DFT results

With r²SCAN, we obtain for the (101̄1) facet of AlPd₆La₂ (R3̄m) (9.6-Å-thick slab) an average distance from each atom to its closest neighbor of 2.590 Å, a geometric slab thickness excluding atomic radii of 7.523 Å and a minimum nearest-neighbour distance of 2.456 Å.

Calculations on Zr2Sn3S5Se5 (P3m1) with r2SCAN+D3(BJ) yield a lattice parameter a of 3.742 Å and a lattice parameter c of 30.28 Å.

With DFT-LDA, we obtain for a neutral H interstitial defect (Hᵢ) in Au₂BaO₂ (I4₁/amd) (30-atom supercell, referenced to the pure elements) (remark: doubtful: it includes the strain energy of another functional's geometry) a formation energy E_f of 0.05 eV.

With GGA-PBEsol, we obtain for the neutral La vacancy (V(La)) (site 2 of 3) in La₅Si₂Te (Fmmm) (32-atom simulation cell) a near-Fermi-level density of states (DOS, window half-width ≈ 0.4 eV) of 1.052 states/eV per atom.

Calculations on the (101̄0) facet of SnZn₃Y₄ (R3̄m) (7.3-Å-thick slab) with HSEsol yield a near-Fermi-level density of states (DOS, window half-width ≈ 0.2 eV) of 0.660 states/eV per atom.

Calculations on Zn incorporated on the Al sublattice (Zn(Al)) (6-fold site) in Al₇Ag₂Y₃ (C2/m) (1 in every 21 substituted) with GAM yield a near-Fermi-level density of states (DOS, window half-width ≈ 0.4 eV) of 0.396 states/eV per atom.

With HSE06+D3(BJ), we obtain for P incorporated on the S sublattice (P(S)) (site 3 of 3) in Sn₄S₃Se₃Te₂ (Pm) (1 in every 6 substituted) a near-Fermi-level density of states (DOS, window half-width ≈ 0.4 eV) of 0.138 states/eV per atom.

Calculations on the (101) surface of TaW4Mo5 (P4/mmm) (12.4 Å film) with r²SCAN yield a surface energy per unit area of 3.77 J/m².